The neutral Sn self-interstitial in NiAu4Cu3Sn4 (space group Pmmm, #47) (pure-element reservoirs, 24-atom supercell) was studied in r2SCAN+SOC (remark: doubtful: it includes the strain energy of another functional's geometry), where its E_f equals 2.41 eV.
Sr2Pd2SiGe5 (space group Amm2, #38) was studied in MS-PBEl (remark: doubtful: it includes the strain energy of another functional's geometry), where its formation enthalpy equals -0.58 eV/atom.
Cu2SiO3 (space group Cmc21, #36) was studied in GAM, where its average electron effective mass equals 0.71 m₀.
Within HSE06, the (11-20) surface of Ti2In2N (space group R-3m) (6.2 Å film) is found to have a work function of 3.59 eV.
The (110) surface of BaO6Br2 (space group C2/c) (12.3 Å film) was studied in r2SCAN, where its average distance from each atom to its closest neighbor equals 1.778 Å, its slab thickness between the outermost nuclei equals 11.51 Å and its minimum nearest-neighbour distance equals 1.646 Å.
A neutral Pd monovacancy (next to 2 Ga, 2 Ge and 7 Pd) in Pd8Ga2Ge (space group Immm, #71) (33-atom supercell) was studied in r2SCAN, where its DOS within ~0.4 eV of E_F equals 0.376 states/eV per atom.
Within PBEsol, BaSrMgAs2 (space group Cmc21, #36) is found to have a formation enthalpy of -1.09 eV/atom.
Within HISS, a (10-10) slab of CoPt2 (space group P-62m, #189) (film thickness 6.3 Å) is found to have a DOS within ~0.2 eV of E_F of 0.313 states/eV per atom, a spin polarization near E_F of -33.57 % and a max. atomic spin moment m_s of 2.555 μ_B.
In3Ga3P4As2 (space group P1, #1) was studied in BEEF-vdW, where its calculated E_LUMO − E_HOMO equals 0.175 eV.
The (110) surface of Sc3CoIn2 (space group P4/mmm) (4.5 Å film) was studied in r2SCAN, where its magnetization M equals 0.02 μB/atom.
Within PBEsol, Ag3SnSe4 (space group I-42m, #121) is found to have a DOS within ~0.4 eV of E_F of 0.502 states/eV per atom.
NaHfZr2O6 (space group Cm) was studied in SevenNet-0 (machine-learned potential), where its Debye temperature from elastic constants equals 371.8 K.
A (010) slab of CdHg2S2Se (space group Cmc21, #36) (film thickness 3.6 Å) was studied in HSE06, where its calculated band gap equals 2.02 eV.
Within HSE06, V2NbTa2C5 (space group I4/mmm, #139) is found to have a DOS within ~0.2 eV of E_F of 0.370 states/eV per atom.
A substitutional Sb impurity at the Se site in silver selenite (Ag2SeO3) (space group P21/c, #14) (1 out of 8) was studied in LDA, where its net spin magnetisation per cell equals 1 μ_B and its max. atomic spin moment m_s equals 0.317 μ_B.
A substitutional Co impurity at the Mn site (14-fold site) in TiMn3Ir2Al2 (space group P-4m2, #115) (1 out of 12) was studied in PBEsol (remark: doubtful), where its DOS within ~0.4 eV of E_F equals 0.555 states/eV per atom, its spin polarization near E_F equals 70.74 %, its net spin magnetisation per cell equals 6.142 μ_B and its max. atomic spin moment m_s equals 2.707 μ_B.